| crystal | symmetry | system | functional | remark | result |
|---|---|---|---|---|---|
| the transition state of the gas-phase protolysis InF3 + HCOOH → In(HCOO)F2 + HF | - | singlet path | ωB97X-D3(BJ) | - | breaking In–F bond length 2.30 angstrom; MBO of the breaking In–F bond 0.27; breaking H–O bond length 1.66 angstrom; MBO of the breaking H–O bond 0.07; incipient In–O bond distance 2.12 angstrom; MBO(In···O) for the bond being formed 0.81 |
| In-Ga-Zn oxide (amorphous, 1:3:2 metal atomic ratio) | - | O atom (bonded to 1 In and 2 Ga; 3.00 Å from the defect) at an O vacancy holding two H (charge 0; as two H on metals; the missing O was bonded to 2 In and 1 Ga; nearest metals In at 1.8 Å, Ga at 1.8 Å, In at 2.3 Å, Ga at 3.1 Å and Ga at 3.2 Å) | LAK on r²SCAN geometries | such values missed their lab check; a learned potential made the glass | ¹⁷O quadrupolar coupling constant C_Q 5.26 MHz |
| GaN (wurtzite), La content 8.33% of cation sites | - | (0001) growth plane, -2% biaxial strain, disorder represented by a single quasi-random Ga₄₄La₄N₄₈ supercell | LDA | not checked against measurements | lattice parameter a 3.158 angstrom; cell length c 5.276 angstrom |
| InGaZnO₄ | P2/m | complex of a tin atom occupying a gallium lattice site and an oxygen vacancy, cation-ordered structure, lowest-energy configuration for each charge state | r²SCAN | not checked against measurements | relaxation volume of the defect with charge +1, electron chemical potential at the VBM 4.5 Å3; relaxation volume for q = +1, E_F at the CBM 7.6 Å3; gradient of formation energy against tensile biaxial strain, (001) plane, charge +1, p-type limit (E_F at VBM) 116 meV/%; strain derivative of the defect formation energy under uniaxial tension along [100], charge state +1, Fermi level at the VBM 34 meV/% |
| the gas-phase reaction [Hf(vinyl)4]2 → 2 Hf(vinyl)4 | - | - | a collision-limit estimate on PBE0-D3(BJ) | not checked against measurements; at the collision or kT/h limit | log10 of an upper bound on the high-pressure rate constant in s⁻¹ at 200 °C 13.0 |
| amorphous HfO2 with 6.7 OH per nm² | - | surface Hf atom (bonded to 6 O, and to Cl of the adsorbate; 3.3 Å below the adsorbate-free surface's top heavy atom) beside intact adsorbed BCl3, coverage 0.84 per nm² | r²SCAN ΔSCF on r²SCAN+rVV10 geometries | its lab check passed, but had no case like this; one small patch, and a learned potential made the glass; its calibration, in a metal, may not carry over; a bond of the surface opens; less sure for a transition metal in a compound | Hf 4f7/2 core-electron binding energy (CEBE) from the adsorbate-free substrate's vacuum level on a scale anchored to one measured line 20.90 eV |
| Si–Si bond oxidation in SiH₂(OH)-Si(SiH₃)₃ (Si cluster model) by aqueous HO₂⁻ | - | multistep oxidation in 1 M etchant with 3 extra explicit solvent waters | r²SCAN-D4/SMD//B3LYP-D4 | this method missed its lab check; the change with temperature is unreliable | lg(k/s⁻¹) per bond from Eyring theory at 80 °C and c(etchant) = 1 mol/L 7.0 |
| polar o-HfO₂ with 6.25% of the cations replaced by Ni and 3.12% of the O sites left vacant as compensation | - | stress-free, Hf₃₀Ni₂O₆₂ SQS supercell, one configuration | r²SCAN+rVV10 | not checked against measurements | direction-averaged optical permittivity 4.70 |